Within r²SCAN+rVV10, the reaction O-SiMe3* + ZnEt2 → O-ZnEt* + SiMe3Et (inhibitor's displacement; following O-H* + SiMe3(NMe2) → O-SiMe3* + HNMe2; the grafted Si is bonded to one O of the surface) on alpha-cristobalite SiO2 (101) surface, single silanol coverage 4.9 /nm² (lateral cell area of 1.63 nm²) is found to have a R(Zn-O) in the transition-state geometry, new bond of 2.12 Å, a R(Si-C) in the transition-state geometry, new bond of 2.33 Å, a TS bond length of the Si–O bond that is cleaved of 1.97 Å, a TS bond length of the Zn–C bond that is cleaved of 2.10 Å and a νi(TS), lower bound of 139 cm^-1.